Computed values

C14 TaV$_{2}$ was studied in r²SCAN, where its absorptive part of the interband relative permittivity at 0.5 eV equals 64, its absorptive part of the interband relative permittivity at 0.75 eV equals 55, its absorptive part of the interband relative permittivity at 1 eV equals 49, its absorptive part of the interband relative permittivity at 1.25 eV equals 42, its absorptive part of the interband relative permittivity at 1.5 eV equals 40 and its absorptive part of the interband relative permittivity at 2 eV equals 38.